| compound | space group | case | theory | remark | result |
|---|---|---|---|---|---|
| tetragonal AlPtCoTi | P4mm | cell parameters taken from TiRuPtAl | PBEsol | doubtful | Drude plasma energy (along c) 2.817 eV; resistivity times mean free path, ρλ (along c) 19.22 10⁻¹⁶ Ω m² |
| orthorhombic AlGa2P3 | Cmc2_1 | Cmc21 ordering, 56% unlike pairs | MACE-MPA-0 (machine-learned potential) | - | volume 21.0 Å³/atom |